Crystal, System, Functional, Remark, Lowest-formation-energy charge state with the Fermi level at the valence band edge of 4H-SiC [e], Defect charge state with the Fermi level at the conduction band edge of 4H-SiC [e]
"a C dangling bond (backed by three C, a C on a Si site of the top layer) with As in place of the C near the interface of SiO2 on the polar faces of 4H-SiC (model 4)", "1.1 Å into the 4H-SiC from interface 1, the Si face, (0001), of 4H-SiC against SiO2", HSE06, one site in one model; shallow levels aren't counted, 1, 0.00